Simulation summary

r²SCAN ΔSCF on r²SCAN+rVV10 geometries run on amorphous SiO2 after drying, with 1.4 free OH/nm² and exposed, strained Si centers, C atom (bonded to N and 2 C; C-N 1.38 Å, C-C 1.40 Å) of intact adsorbed benzotriazole, coverage 0.69 per nm² (remark: not checked against measurements; one small patch, and a learned potential made the glass; the surface is metastable, as it has a lower form) finished: core-level C 1s binding-energy shift (relative to C bonded to N and 2 C in gaseous benzotriazole, 1.38, 1.40 and 1.41 Å from its heavy neighbours) = 1.52 eV, initial-state part of the C 1s shift (relative to C bonded to N and 2 C in gaseous benzotriazole, 1.38, 1.40 and 1.41 Å from its heavy neighbours) = 2.28 eV, final-state (screening) part of the C 1s shift (relative to C bonded to N and 2 C in gaseous benzotriazole, 1.38, 1.40 and 1.41 Å from its heavy neighbours) = -0.76 eV